Calculated properties

rev-vdW-DF2 predicts that ordered K0.5Li0.5Sn2Cl5 [#97] has an orientationally averaged effective hole mass (harmonic average) of 1.258 m₀.
HISS gives Au4Ga3Bi3 [#156] a computed band gap of 0.00 eV.